[DFT-LDA] CoNiCu [P4/nmm]: calculated VBM–CBM gap = 0.00 eV
[HSE06 hybrid DFT] WMo3S2Se6 [Pm], Cr substituting for Mo (site 2 of 3), 1 in 6 (remark: doubtful: it includes the strain energy of another functional's geometry): energy of substitution = 1.99 eV
[BEEF-vdW] RhPdZnAl [P4mm], (110) surface, 8.5 Å film (remark: doubtful: it includes the strain energy of another functional's geometry): E_surf = 1.47 J/m^2
[SevenNet-l3i5 (machine-learned potential)] tetragonal CrPdAu2 [P4/mmm] (remark: doubtful: it relaxed to a cell whose proportions differ from the given one's by over 8%): C44 = 64.68 GPa, Poisson's ratio (Voigt–Reuss–Hill average) = 0.377, speed of sound (longitudinal, polycrystalline) = 3.713 km/s, isotropic aggregate VS = 1.649 km/s, Debye temperature from elastic constants = 216.1 K
[r2SCAN meta-GGA] tetragonal Sr3Mg4Y [P4/mmm], neutral Sr-on-Y antisite defect (SrY), 32-atom supercell, referenced to the pure elements: formation enthalpy = 0.19 eV
[HISS] Rb2KAt3 [P-3m1], (11-20) surface, 10.4 Å film: calculated VBM–CBM gap = 3.97 eV
[r²SCAN+D3(BJ)] monoclinic Zr2TaS6 [C2/m], 2D sheet, 2 monolayers: density of states within about 0.2 eV of the Fermi energy = 0.333 states/eV per atom
[HISS] tetragonal ZrAg5 [P4/mmm], Cu incorporated on the Ag sublattice (CuAg) (site 3 of 3), 1 out of 20: density of states within about 0.4 eV of the Fermi energy = 0.441 states/eV per atom
[mTASK] tetragonal BaSe2S [P-42_1m]: calculated lowest direct band-gap energy E_dir = 2.237 eV
[r²SCAN+SOC] tetragonal MoSi [P4/nmm], neutral Si-on-Mo antisite defect (SiMo), Mo-rich case, periodic cell with 32 atoms: formation enthalpy = 3.14 eV
[r2SCAN meta-GGA] Mn [I-43m], Ga substituting for Mn (site 4 of 4), 1 in 29 (remark: doubtful: the cells may be in different spin or electronic states, so their differences needn't come from the stated change): density of states within about 0.4 eV of the Fermi energy = 0.738 states/eV per atom, total magnetization of the cell = 29.49 μB
[HSEsol] rhombohedral Al2PSb(11-20) surface [R3m], 10.3 Å thin film: calculated lowest direct band-gap energy E_dir = 1.420 eV